{"compound": "ordered W0.75Mo0.25O3", "space_group": "No. 75", "method": "RPBE", "remark": "doubtful", "electron effective mass [m_e]": 0.25}
{"compound": "InBN2", "space_group": "No. 156", "method": "DFT-PBEsol", "remark": "doubtful: the gap is so narrow that the bands may be inverted", "electron effective mass [m_e]": 0.09}
{"compound": "Pb2ZrTiO6", "space_group": "Pmm2", "method": "DFT (r2SCAN)", "remark": "doubtful", "electron effective mass [m_e]": 1.10}
{"compound": "ordered Sn0.5Ge0.5Si2N4", "space_group": "No. 6", "method": "DFT-PBE", "electron effective mass [m_e]": 0.43}
{"compound": "ordered Sn0.25Ge0.25Si0.5O2", "space_group": "No. 71", "method": "mBJ", "electron effective mass [m_e]": 0.37}
{"compound": "TiSiC2", "space_group": "No. 156", "system": "+1.5% biaxial strain in the (0001) plane, other dimensions held", "method": "r2SCAN+rVV10", "remark": "doubtful", "electron effective mass [m_e]": 0.30}
{"compound": "ordered Mo0.75W0.25S2", "space_group": "No. 25", "method": "vdW-DF-C09", "remark": "doubtful", "electron effective mass [m_e]": 0.70}
{"compound": "Ga3Al2BN6", "space_group": "No. 8", "method": "DFT (LDA)", "electron effective mass [m_e]": 0.29}
{"compound": "KO3Br", "space_group": "No. 160", "method": "DFT-PBEsol", "electron effective mass [m_e]": 0.65}
{"compound": "cubic SrSnO3", "space_group": "Pm-3m", "system": "at 7.5 GPa", "method": "WC", "electron effective mass [m_e]": 0.20}
{"compound": "CuCrO2 (copper(I) chromite)", "space_group": "No. 12", "system": "+1% biaxial strain in the (001) plane, other dimensions held", "method": "mBJ", "remark": "doubtful: the k-points may have missed a band edge, or a crossing of bands", "electron effective mass [m_e]": 2.42}
{"compound": "Ga3PAs2", "space_group": "I-4m2", "method": "DFT (LDA)", "electron effective mass [m_e]": 0.05}
{"compound": "InGaAl2Se6", "space_group": "Cm", "system": "+2.4% biaxial strain in the (001) plane, other dimensions held", "method": "DFT (LDA)", "electron effective mass [m_e]": 0.20}
{"compound": "matlockite-type BaFI", "space_group": "No. 129", "method": "PW91", "electron effective mass [m_e]": 0.50}
{"compound": "thortveitite-type indium digermanate", "system": "+2% uniaxial strain along [010], other dimensions held", "method": "TPSS", "electron effective mass [m_e]": 0.24}
{"compound": "ScNbO4 (scandium orthoniobate)", "space_group": "No. 65", "system": "+6.75% shear strain between [001] and [100]", "method": "DFT-PBE", "electron effective mass [m_e]": 0.89}